| Crystal | Case | Theory | Remark | k_B T² d ln k/dT for the reaction from the adsorbed state at 250 °C [eV] | Decadic logarithm of the reverse reaction rate constant, k in s⁻¹, at 250 °C | log10 of the reaction probability per impingement at T = 250 °C |
|---|---|---|---|---|---|---|
| a-SiO2 (4.1 OH/nm²) | reaction O-H* + Si(nBu)(OH)3 → O-Si(nBu)(OH)2* + H2O (Si(nBu)(OH)3 = butyltrihydroxysilane), surface cell area 1.45 nm², p = 10 Pa | transition-state theory on r2SCAN+rVV10 | this method missed its lab check on sticking probabilities; one patch of a glass that a learned potential made; the slab has a lower form; with estimated vibrations | 1.14 | -2.2 | -6.7 |